Simulation summary

| crystal | symmetry | system | theory | remark | highest zone-center phonon [cm-1] |
|---|---|---|---|---|---|
| TiAgF$_{6}$ | #2 | - | vdW-DF | without LO-TO splitting | 581 |
| PbZn3SeTe3 | Pmm2 | - | PBEsol | without LO-TO splitting | 184 |
| platinum digermanide | #58 | biaxially strained by +1% in the (001) plane | r2SCAN | without LO-TO splitting | 248 |
| HfTa$_{2}$C$_{2}$ | #71 | - | r2SCAN | without LO-TO splitting | 649 |